Simulation summary

## orthorhombic Ba2CdS3 in Pnma
G0W0 with the Bethe-Salpeter equation (from r2SCAN) results
calculated optical gap E_opt from G_0W_0 plus the Bethe-Salpeter equation: 3.48 eV
G0W0-BSE energy of the first direct exciton: 3.48 eV
lowest singlet exciton binding energy based on G0W0 quasiparticle energies: 0.206 eV

## monoclinic Ag2S3Te in Cc
r2SCAN+rVV10 results
mass density: 5.39 g/cm3
E_hull (compound itself excluded from the hull): -5 meV atom⁻¹
cohesive energy E_c: 3.10 eV/atom